Computed values

Calculations on the gas-phase reaction HfFCl3 → HfCl3 + F with PBE0-D3(BJ) yield a Hf-F bond distance to the departing ligand in the reactant complex of 1.871 Å, a total WMBO to the leaving ligand of 0.89, a relaxed force constant of the breaking bond of 451 N/m, a Q_Bader(L), L = leaving ligand, reactant geometry of -0.68 e and a vertical electronic dissociation energy (unrelaxed fragments) of 674 kJ mol⁻¹.